Calculated properties

* cubic tantalum carbide (space group Fm-3m), Cd in solid solution, rich limits set by the pure elements or spontaneous vacancies, ignoring other compounds: optB86b-vdW on r2SCAN geometries (remark: the same calculation in r2SCAN missed its lab check) equilibrium activation energy for diffusion by the C vacancy mechanism, relative to its most stable site (Ta-rich limit) 5.18 eV, equilibrium Ea for C-vacancy-assisted diffusion from the ground-state site, C-rich 6.97 eV
* cubic hafnium carbide (space group Fm-3m), Sb in solid solution, rich limits set by the pure elements or spontaneous vacancies, ignoring other compounds: r²SCAN (remark: this method missed its lab check) equilibrium activation energy for diffusion by the C vacancy mechanism, relative to its most stable site (Hf-rich limit) 3.83 eV, equilibrium Ea for C-vacancy-assisted diffusion from the ground-state site, C-rich 6.92 eV